First-principles data

trigonal ordered VPtS0.5Se3.5 (No. 156) by MACE-MPA-0 (machine-learned potential) (remark: doubtful: it includes the strain energy of another functional's geometry) → ΔEf -0.48 eV per atom
trigonal HfZr2Ti3N6 (No. 156) by DFT-PBE → D(E) averaged from about 0.4 eV below to about 0.4 eV above EF 0.383 states/eV per atom
trigonal ordered W0.25Mo0.75S1.75Se0.25 (No. 156), -1% biaxial strain in the (0001) plane by r2SCAN+rVV10 → calculated band gap 0.82 eV
hexagonal ZrN (No. 194), +1% uniaxial strain along [0001], other dimensions held by DFT-PBEsol → D(E) averaged from about 0.2 eV below to about 0.2 eV above EF 0.277 states/eV per atom
YAlN2 (R-3m) by PET-MAD-S 1.6+D3(BJ) (machine-learned potential) → ΔEf -1.59 eV per atom
hexagonal AlCu (No. 187), -1% uniaxial strain along [1-100] by DFT (r2SCAN) → D(E) averaged from about 0.2 eV below to about 0.2 eV above EF 0.217 states/eV per atom, mean Fermi velocity ⟨vF⟩ 8.486 10⁵ m/s, strain energy Es 0.477 meV atom⁻¹, tension-positive uniaxial stress -1.298 GPa
Ba2CuS3 (P-6), at 3 GPa by DFT-PBE → total magnetic moment per atom 0.16 μ_B/atom
monoclinic CaLa2HfO6 (No. 14) by DFT-PBEsol → density 6.938 g cm⁻³, mean nearest-neighbour (NN) spacing 2.152 Å, unit-cell edge length a 5.742 Å, b 5.963 Å, c lattice constant 10.06 Å, interaxial angle β in the conventional cell 124.6 °
trigonal CuZn2O3 (No. 156) by DFT (r2SCAN) (remark: doubtful) → D(E) averaged from about 0.4 eV below to about 0.4 eV above EF 0.335 states/eV per atom, degree of spin polarisation around EF -77.81 %
tetragonal NbW2 (No. 139), -0.8% biaxial strain in the (001) plane by DFT (r2SCAN) → D(E) averaged from about 0.2 eV below to about 0.2 eV above EF 0.400 states/eV per atom
rhombohedral B6N5As (No. 155), at 1.5 GPa by DFT (LDA) → directionally averaged hole effective mass (harmonic mean) 0.453 m_0
cubic Y6ZnGaC2 (No. 225) by DFT-PBEsol → ΔEf -0.38 eV per atom